DFT results

HSE06-D3(BJ) on r2SCAN+rVV10 geometries run on one fluorine atom on free-standing monolayer hexagonal BN with a 21.8° tilt boundary made of pentagons and heptagons, with B–B bonds, relaxed defect has out-of-plane asymmetry, one face labeled upper, at the transition state for passing through it (remark: bonds of the sheet break open; the gap may be that of the cell's other boundary) finished: theoretical band gap at Γ for a periodic sheet of 96 atoms = 2.26 eV